Simulation summary

PBEsol run on Fe7Ni in Cmmm finished: average DOS within approximately ±0.2 eV of the Fermi level = 1.010 states/eV per atom, spin polarization around the Fermi energy = 19.43 %, highest spin magnetic moment among all atomic sites = 2.345 μ_B